{"compound": "trigonal Sn2ZnNi", "space_group": "P-3m1", "method": "DFT (LDA)", "density of states within about 0.2 eV of the Fermi energy [states/eV per atom]": 0.370, "average vF [10⁵ m/s]": 9.125, "Hill shear modulus [GPa]": 42.18, "Young's modulus E in the Hill approximation [GPa]": 110.3, "C11 [GPa]": 145.9, "C12 [GPa]": 77.80}
{"compound": "orthorhombic TiZnO3", "space_group": "Pna2_1", "system": "+1.5% biaxial strain in the (001) plane", "method": "PET-OMat-S+D3(BJ) (machine-learned potential)", "strain energy per atom [meV per atom]": 3.950, "mean in-plane stress σ∥ (positive = tensile) [GPa]": 3.905}
{"compound": "TaOs2Al", "space_group": "Fm-3m", "method": "DFT-PBEsol", "atomic volume [A^3/atom]": 14.7}
{"compound": "rhombohedral ordered Ge0.1Si0.9", "space_group": "R3m", "method": "WC", "hole eff. mass (directional harmonic avg.) [m_e]": 0.195}